Calculated properties

Fe4Te3S5 (R3) by PBE (remark: doubtful) -> formation energy referenced to the Pa-3 phases of FeTe₂ and FeS₂ 89.23 meV atom⁻¹